Calculations on a full inhibitor layer of ethanethiol (bound by EtSH + NH2* → C2H5S* + NH3) on amorphous Si3N4 with 4.3 NH2 and 4.3 NH per nm² (1.16 nm² cell, 3.4 molecules per nm²) with r²SCAN+rVV10 (remark: one patch of a glass that a learned potential made; the slab has a lower form; this layer may not form) yield a widest pinhole diameter upon removal of the most weakly adsorbed molecule of 4.9 Å, a projected vdW area of the molecules per unit surface area, overlaps counted once of 0.76, a largest opening diameter of 2.5 Å and an average layer height above the surface, taken at the molecules' uppermost atoms of 2.5 Å.